Computed values

At the DFT (r2SCAN) level, a neutral missing nickel atom in orthorhombic Cu5NiPt2 in Pbam, orthorhombic (32-atom cell) shows a density of states within about 0.4 eV of the Fermi level of 0.671 states/eV per atom. At the SOGGA level, P substituting for Te (site 2 of 5) in La4SbTe7 in P-4m2 (1 in 14) shows a density of states within about 0.4 eV of the Fermi level of 0.221 states/eV per atom. At the DFT (r2SCAN) level, As substituting for Ge in L12 Ni3Ge in Pm-3m (12.5% As) (remark: doubtful: the average over energy may be far from the value at the Fermi level itself, and can even change the other way) shows a density of states within about 0.4 eV of the Fermi level of 0.623 states/eV per atom. At the DFT (LDA) level, substitutional aluminum on the arsenic site in tetragonal Pd5ScAs in P4/mmm, tetragonal (1 in 4) shows a density of states within about 0.4 eV of the Fermi level of 0.203 states/eV per atom. According to DFT (LDA), a neutral missing carbon atom (next to 4 Nb and 2 Ti) in triclinic TaNb4TiC6 in P1, triclinic (36-atom cell) has a density of states within about 0.4 eV of the Fermi level of 0.340 states/eV per atom. At the hybrid DFT (HSE06) level, a neutral zinc-on-lanthanum antisite in tetragonal Zn4AgLa2Ge3 in P-4m2, tetragonal (30-atom cell) shows a density of states within about 0.4 eV of the Fermi level of 0.221 states/eV per atom. At the DFT (r2SCAN) level, Pb substituting for Si in SrPt2CuSi2 in P-3m1 (1 in 8) shows a density of states within about 0.4 eV of the Fermi level of 0.314 states/eV per atom. At the DFT-PBEsol level, trigonal Ni3Pd3Co4 in P3m1, trigonal shows a density of states within about 0.4 eV of the Fermi level of 1.152 states/eV per atom, a spin polarisation near the Fermi level of -63.58 % and a largest spin moment on one atom of 1.883 μB. According to r2SCAN+D3(BJ)-ATM, substitutional molybdenum on the zirconium site (15-fold site) in orthorhombic Zr3MgN in Cmcm, orthorhombic (1 in 18) has a density of states within about 0.4 eV of the Fermi level of 0.596 states/eV per atom. According to hybrid DFT (HSE06), SrMo8C9 in R3m (close pair) has a density of states within about 0.4 eV of the Fermi level of 0.282 states/eV per atom. According to AM05, a neutral antimony-on-nickel antisite in rhombohedral AuNi3Sb8 in R-3, rhombohedral (48-atom cell) has a density of states within about 0.4 eV of the Fermi level of 0.423 states/eV per atom. At the optB88-vdW level, a neutral missing aluminum atom (site 3 of 3) in tetragonal Al6Ag in I4/mmm, tetragonal (35-atom cell) shows a density of states within about 0.4 eV of the Fermi level of 0.341 states/eV per atom. According to WC, a neutral Au vacancy in ZrAuCu4 in F-43m (24-atom cell) has a density of states within about 0.4 eV of the Fermi level of 0.487 states/eV per atom. At the DFT-PBEsol level, substitutional carbon on the nitrogen site (next to 1 Al) in trigonal AlGa2NAs2 in P3m1, trigonal (12.5% C) shows a density of states within about 0.4 eV of the Fermi level of 0.117 states/eV per atom. According to DFT (r2SCAN), orthorhombic Al2Pd8Hf in Immm, orthorhombic has a density of states within about 0.4 eV of the Fermi level of 0.319 states/eV per atom. At the AM05 level, BaSrSnBiO6 in F-43m shows a density of states within about 0.4 eV of the Fermi level of 0.107 states/eV per atom. At the DFT (r2SCAN) level, substitutional tin on the rhodium site in cubic Rh3Pu in Pm-3m, cubic (1 in 24) shows a density of states within about 0.4 eV of the Fermi level of 1.048 states/eV per atom, a spin polarisation near the Fermi level of 28.98 %, a net spin moment of the cell of 29.21 μB and a largest spin moment on one atom of 4.060 μB. At the DFT (LDA) level, a neutral platinum-on-rhodium antisite in cubic PtRhGe in F-43m, cubic (24-atom cell) shows a density of states within about 0.4 eV of the Fermi level of 0.319 states/eV per atom. At the hybrid DFT (HSE06) level, Pb substituting for Ag in Ba4Ag2Ga in R-3m (1 in 8) shows a density of states within about 0.4 eV of the Fermi level of 0.680 states/eV per atom. According to DFT-PBEsol, a neutral P vacancy (site 6 of 6) in TaWMoP3 in Pmm2 (48-atom cell) has a density of states within about 0.4 eV of the Fermi level of 0.429 states/eV per atom. According to hybrid DFT (HSE06), substitutional gold on the iridium site (site 1 of 3) in orthorhombic Ga3NiIr4Y2 in C222, orthorhombic (1 in 12) has a density of states within about 0.4 eV of the Fermi level of 0.362 states/eV per atom. At the HISS level, tetragonal AlRu4Ta3 in P4/mmm, tetragonal shows a density of states within about 0.4 eV of the Fermi level of 0.330 states/eV per atom. According to DFT (LDA), tetragonal Sn2AgLa5 in I4/mmm, tetragonal has a density of states within about 0.4 eV of the Fermi level of 1.024 states/eV per atom. At the DFT-PBEsol level, a neutral missing germanium atom in rhombohedral Rh3Mg2Ge2 in R-3m, rhombohedral (28-atom cell) shows a density of states within about 0.4 eV of the Fermi level of 0.455 states/eV per atom. At the DFT-PBEsol level, a neutral missing silicon atom in tetragonal Cu3SiTe4 in I-42m, tetragonal (32-atom cell) shows a density of states within about 0.4 eV of the Fermi level of 0.528 states/eV per atom. At the DFT (r2SCAN) level, substitutional selenium on the phosphorus site in rock salt scandium phosphide in Fm-3m, cubic (1 in 27) shows a density of states within about 0.4 eV of the Fermi level of 0.117 states/eV per atom. At the WC level, Pb substituting for S (site 1 of 3) in Cu2C3S3 in P-1 (1 in 12) shows a density of states within about 0.4 eV of the Fermi level of 0.186 states/eV per atom. At the hybrid DFT (HSE06) level, substitutional hafnium on the scandium site in trigonal In4Pd2Sc3 in P3, trigonal (1 in 9) shows a density of states within about 0.4 eV of the Fermi level of 0.290 states/eV per atom. At the GAM level, substitutional tin on the indium site in tetragonal In2PdZr in P4/mmm, tetragonal (1 in 16) shows a density of states within about 0.4 eV of the Fermi level of 0.453 states/eV per atom. At the DFT-PBEsol level, tetragonal Mn2Ti3Zr in P4/mmm, tetragonal shows a density of states within about 0.4 eV of the Fermi level of 1.215 states/eV per atom, a shear modulus (Hill average) of 42.75 GPa, a Young's modulus (Hill average) of 116.8 GPa, an elastic constant C11 of 274.4 GPa, an elastic constant C12 of 100.9 GPa and an elastic constant C13 of 92.27 GPa. According to r2SCAN+SOC, a neutral scandium-on-gallium antisite in cubic GaAgSc2 in Fm-3m, cubic (32-atom cell) has a density of states within about 0.4 eV of the Fermi level of 0.924 states/eV per atom. According to hybrid DFT (HSE06), substitutional cobalt on the nickel site (site 1 of 2) in tetragonal Al4AgNi3 in P4/mmm, tetragonal (1 in 12) has a density of states within about 0.4 eV of the Fermi level of 0.291 states/eV per atom.